First-principles data

According to r2SCAN meta-GGA, a neutral native zinc interstitial (Zn_i) in Cd2ZnSSe2 (space group Pm, No. 6) (48-atom simulation cell) has a theoretical largest energy gap near the Fermi level of 0.614 eV and a theoretical gap between the highest occupied and lowest unoccupied levels of 0.614 eV.